DFT results

Crystal & System & Method & Remark & Result \\
\hline
fluorinated anatase TiO2(101), with 5.2 terminal F and 5.2 bridging F per nm² & etch step *TiF2 + *O + HF(g) + H2O(g) → *TiF2-F + *O-H + H2O(g), where F is shared with Ti (HF splitting its H-F bond over TiF2 and O, with H2O as the proton's relay), 1.16 nm² cell & HSE06-D3(BJ)//r2SCAN+rVV10 & not checked against measurements; a higher saddle may lie on the way; the product is barely a minimum; the saddle covers only a later part of the step; the saddle covers only part of the step & reverse activation barrier relative to the adsorbed products 0.02 eV \\
amorphous SiO2 with 4.1 OH per nm² & reaction O-H* + SiMe3(NEt2) → O-SiMe3* + HNEt2 (first ligand exchange), 1.45 nm² cell & r2SCAN+rVV10 & this method missed its lab check on barriers; a higher saddle may lie on the way; one patch of a glass that a learned potential made; the reference surface relaxed to a lower form; the saddle covers only a later part of the step; the saddle covers only part of the step & E_a,rev (from adsorbed products) 0.91 eV \\
(2×1)-reconstructed Ge(100) surface with each dimer atom capped by a single Cl & etch step (*Ge)2(*GeCl)GeCl + H2O(g) + H2O(g) → (*Ge)2(*GeCl)Ge(OH) + HCl(g) + H2O(g) (H2O replacing Cl, with a second H2O as the proton's relay), periodic slab with a lateral area of 1.28 nm² & rev-vdW-DF2//r2SCAN+rVV10 & r2SCAN+rVV10 missed its lab check on barriers; a higher saddle may lie on the way; a lower path may exist; the saddle may be that of another motion & E_a,rev (from adsorbed products) 0.15 eV \\
As dangling bond (back-bonds to one As, one Ga and one In) near Al2O3 on In0.5Ga0.5As(001) with an As-terminated surface & 1.4 Å into the In0.5Ga0.5As from interface 2, the lower As-terminated (001) face of In0.5Ga0.5As against Al2O3, total charge 0, reaction: among the atoms of As• + H2S, a step that forms As-S & DFT (r2SCAN) & one path at one site in one model; a more direct path may be much lower; a doubtful saddle; no saddle lies above both ends; not checked against measurements & reverse energy barrier 0.32 eV \\
bare beta-Si3N4(0001) & reaction SiCl3* → SiCl2* + Cl* (further dissociation; following Si2Cl6 → SiCl3* + SiCl3*; the grafted Si is bonded to one N of the surface; SiCl3 = trichlorosilyl), 1.50 nm² slab cell & RPBE//r2SCAN+rVV10 & not checked against measurements; other bonds change too; the starting surface has a lower form & barrier for the reverse reaction 3.05 eV \\
Si(110), with one H on each top Si atom & etch step (*Si)SiH3 + *Si-H → *Si-*Si + SiH4(g) (SiH4 leaving, with a neighbour's H; once the site has reacted with 2 H2), 1.25 nm² cell & r2SCAN+rVV10 & this method missed its lab check on barriers; a higher saddle may lie on the way; may include the relief of strain in an etched pit; the saddle covers only part of the step & E_a,rev (from adsorbed products) 1.59 eV \\
otherwise clean GaN(10-10) & reaction NH3(g) + CH3* → NH2* + CH4(g) (exchange with a surface group; the molecule's H atom bonds to the surface group's C atom, and the rest of the molecule stays on the surface) at a surface Ga atom, a neighbouring N bears H, 1.32 nm² cell & rev-vdW-DF2//r2SCAN+rVV10 & not checked against measurements; a higher saddle may lie on the way; the barrier may be largely the molecule's release from another site; the saddle covers only a later part of the step; the saddle covers only part of the step & E_a,rev (from adsorbed products) 0.56 eV \\
clean Ge(001) 2×1 & reaction SiH2Cl2(g) → SiHCl2* + H* (dissociative adsorption; SiHCl2 goes to the B atom and H to the Ge atom) at the two atoms of one dimer (bare Ge and bare B), 2.56 nm² slab cell & r2SCAN+rVV10 & this method missed its lab check on barriers; a higher saddle may lie on the way; one fragment hasn't reached its own site; other bonds change too; the saddle covers only a later part of the step; the saddle covers only part of the step & barrier for the reverse reaction 1.00 eV \\
normal Si-O bond near the interface of (001) monoclinic HfO2 on amorphous SiO2 & 0.6 Å into the amorphous SiO2 from interface 1, total charge 0, reaction: Si-O + HF → Si-F + H-O & DFT (r2SCAN) & one path at one site in one model; the bonds that change differ from those named; an end point may not be fully relaxed; the path dips below its end; not checked against measurements & reverse energy barrier 1.01 eV; E_FS − E_IS 0.62 eV \\
threefold-coordinated Si atom with one dangling bond and three Si neighbours, near the interface between HfSiO4 and Si(001) & 0.6 Å into the Si from interface 1, the upper (001) face of Si against HfSiO4, total charge 0, reaction: Si• + H2S → Si-SH + H & r2SCAN+rVV10 & one path at one site in one model; a route with other bond changes is lower; the released atom ends up bonded, not free; an end point may not be fully relaxed; more than one step, with one saddle converged; not checked against measurements & reverse energy barrier 0.37 eV \\
•As(Ga2As) dangling bond near the Al2O3/GaAs(001) interface with As termination & 1.6 Å into the GaAs from interface 2, the lower As-terminated (001) face of GaAs against Al2O3, total charge 0, reaction: As-H → H in one of that atom's back bonds & HISS & one path at one site in one model; the bonds that change differ from those named; not checked against measurements & reverse energy barrier 1.39 eV \\
hydroxylated hexagonal La2O3(0001), with 10.0 OH per nm² & reaction OH* + EtSH → SEt* + H2O (surface group's replacement), 1.20 nm² cell & RPBE//r2SCAN+rVV10 & not checked against measurements; a barrierless path may exist; a higher saddle may lie on the way; a lower path may exist; the product isn't quite the equation's; the saddle covers only a later part of the step; the saddle covers only part of the step & reverse barrier (largest rise from a minimum to a saddle) 0.06 eV \\
uncovered GaP (110) crystal face & etch step *PH2 + *PH → *P + PH3(g) (PH3 forming from PH2 and a neighbouring PH; once the site has reacted with 3 HF), periodic slab with a lateral area of 1.25 nm² & r2SCAN+rVV10 & not checked against measurements; the initial surface may have a lower form; the product's form varies between like surfaces & E_a,rev (from adsorbed products) 0.36 eV \\
clean Si0.5Ge0.5(100)-p(2×2) with buckled dimers & etch step COF2(g) → COF (on 1 Ge and 1 Si) + F (on 1 Si) (COF2 breaking its C-F bond), periodic slab with a lateral area of 1.22 nm² & HSE06-D3(BJ)//r2SCAN+rVV10 & not checked against measurements; one random arrangement of the alloy; the path starts from an adduct; the saddle covers only a later part of the step; the saddle covers only part of the step & reverse activation barrier 2.01 eV \\
TiN(111) surface with every next-layer N site occupied by NH & reaction N-H* + SiH2(NEt2)2 → N-SiH2(NEt2)* + HNEt2 (first ligand exchange), 0.93 nm² slab cell & RPBE//r2SCAN+rVV10 & r2SCAN+rVV10 missed its lab check on barriers; a higher saddle may lie on the way; crowded by its periodic images; the by-product is still bonded & E_a,rev (from adsorbed products) 0.23 eV \\
hydroxylated rutile SnO2(110), with 4.7 terminal OH and 4.7 bridging OH per nm² & reaction O-H* + SiMe3(NMe2) → O-SiMe3* + HNMe2 (first ligand exchange), 1.29 nm² cell & r2SCAN+rVV10 & this method missed its lab check on barriers; a barrierless path may exist; a higher saddle may lie on the way; a lower path may exist; sensitive to the slab's thickness; the saddle covers only a later part of the step; the saddle covers only part of the step & E_a,rev (from adsorbed products) 0.80 eV \\